DFT results

Task: estimate the r²SCAN+rVV10 result for the etch step (*O)2Si(CH3)2 + HCl(g) → (*O)SiCl(CH3)2 + *OH (HCl breaking the Si-O back bond) on amorphous SiO2 with 4.1 Si-CH3 per nm² (at the Si that starts bonded to O at 1.64, O at 1.65, C at 1.84 and C at 1.85 Å, whose 1.65 Å bond breaks, 1.45 nm² cell) (remark: may include the release of crowding strain; one patch of a glass that a learned potential made; one site of one small amorphous model).
Answer: interatomic distance between the newly bonded Si and Cl atoms in the product 2.12 Å and interatomic distance between the newly bonded O and H atoms in the product 0.96 Å

Task: estimate the r²SCAN+rVV10 result for the reaction Si-H* + PCl3 → Si-Cl* + PHCl2 on H-passivated Si(110) with a single H bonded to every outermost Si atom (1.25 nm² cell).
Answer: interatomic distance across the newly formed Si–Cl bond in the relaxed product 2.09 Å